DFT results

zinc gallium sulfide Zn2Ga2S5 (space group P1), (11-1) surface plane | DFT (r2SCAN) (remark: may be polar) | specific surface energy 0.71 J/m2
Ir6BeGa4Al (space group P21), (100) surface | DFT (r2SCAN) | specific surface energy 1.93 J/m2